EAM (force field) gives MgPd3Pt2 [P-3m1] an elastic tensor component C11 of 228.2 GPa, an elastic tensor component C12 of 131.3 GPa, an elastic tensor component C13 of 104.5 GPa, an elastic tensor component C33 of 231.8 GPa and an elastic tensor component C44 of 21.29 GPa.

M06-2X gives AlB₄N₅ [I4̄m2, tetragonal] (-0.75% biaxial strain in the (001) plane) a calculated band gap of 7.54 eV.